First-principles data

Q: What does r²SCAN give for the (11-20) surface of TiHf2NbC4 [R3m] (8.0 Å film)?
A: The electronic DOS in a window of about ±0.2 eV centered on the Fermi energy is 0.285 states/eV per atom.

Task: estimate the HSE result for the (11-20) surface of Cr2SbTe6 [P-31m] (7.0 Å film) (remark: not the ground state).
Answer: electronic DOS in a window of about ±0.2 eV centered on the Fermi energy 0.463 states/eV per atom, spin polarisation near the Fermi level 17.80 % and largest atomic spin magnetic moment 3.243 μB